rSCAN gives Nb$_2$MnCo$_3$ [P6$_3$/mmc] an electronic density of states near the Fermi level (within about 0.4 eV) of 1.186 states/eV per atom, a spin polarization around the Fermi energy of -3.99 % and a maximum local spin moment of 2.312 μ_B.
GGA-PBE gives YFe$_2$ [Fd$\bar{3}$m] an electronic density of states near the Fermi level (within about 0.2 eV) of 0.956 states/eV per atom, a spin polarization around the Fermi energy of 1.06 % and a maximum local spin moment of 1.788 μ_B. Experimentally, YFe2 (Fd-3m) has an ordered moment of 1.77 μB (cubic, for Fe, from net magnetization and neutron Y moment).
GGA-PBE predicts that LaYRu$_4$Sb$_4$ [C2/m] (uniaxial strain ∥ [001]: +0.75%) has a distance from ruthenium to the furthest atom in its first coordination sphere of 2.599 Å and a mean transverse normal strain of -0.263 %.
PW91 predicts that CsMgCl3 [R-3m] (remark: doubtful: it includes the strain energy of another functional's geometry) has a ΔE$_f$ of -2.03 eV/atom.
PET-OMat-S (machine-learned potential) gives In5Sb4Bi [Cm] a frequency of the lowest Γ-point optical mode (negative values denote imaginary frequencies) of 14.14 cm-1.
PBE+D3(BJ) predicts that InB$_3$N$_4$ [P$\bar{6}$m2] has an electronic density of states near the Fermi level (within about 0.2 eV) of 0.084 states/eV per atom.
SCAN gives HgGeSe$_2$ [Pmn2$_1$] ((001) plane strained biaxially by -2.4%) (remark: doubtful: it relaxed to a cell whose proportions differ from the given one's by over 8%) a strain energy E$_s$ of 7.178 meV atom⁻¹ and an avg. in-plane stress (+ = tension) of -1.764 GPa.
EAM (force field) predicts that L12 FeNi$_3$ ((001) plane strained biaxially by -2%) has a strain energy E$_s$ of 11.79 meV atom⁻¹ and an avg. in-plane stress (+ = tension) of -9.926 GPa.
r2SCAN+rVV10 gives BeBrCl [Pbam] (-3% strain along the [001] axis, no transverse cell relaxation) a theoretical energy band gap of 6.02 eV.
GLLB-SC predicts that disodium metasilicate [Cmc2$_1$] ((010) plane strained biaxially by -2.4%) has an electron effective mass m* of 0.54 m_0.
GGA-PBEsol predicts that W$_2$MoCrC$_4$ [Pmm2] has a distance from chromium to the furthest atom in its first coordination sphere of 2.120 Å.
GGA-PBEsol gives ordered InP$_{0.25}$As$_{0.75}$ [Pm] (remark: doubtful) a Θ$_D$ (elastic) of 239.2 K.
MACE-MPA-0 (machine-learned potential) predicts that TiSiN [I4$_1$md] ((001) plane strained biaxially by +1.6%) has a cell volume per atom of 11.5 Å3/atom.
MACE-MPA-0 (machine-learned potential) predicts that CrMoC2 [P4/mmm] has a cell volume per atom of 9.4 Å3/atom.
DFT-LDA predicts that ordered Si$_{3.5}$Ge$_{0.5}$C$_3$ [R3m] (under 4 GPa pressure) has a cell volume per atom of 11.4 Å3/atom.
SevenNet-0 (machine-learned potential) gives Ti$_2$Mo$_2$C$_3$Si [P6$_3$/mmc] an elastic stiffness coefficient c$_{44}$ of 81.08 GPa, an isotropic Poisson ratio (VRH) of 0.387, a longitudinal acoustic velocity (polycrystalline average) of 6.871 km s⁻¹, a S-wave velocity of the polycrystalline material of 2.949 km s⁻¹ and a Θ$_D$ (elastic) of 436.3 K.